Computed values

## kesterite Ag2Se4SiZn, ion: Ag, by: vacancy, directions: 1
a search for hops corrected in HSE06 (with a learned potential, which alone relaxed some or all structures) results
HSE06 hybrid-functional diffusion barrier of silver vacancies along the easiest route: 0.36 eV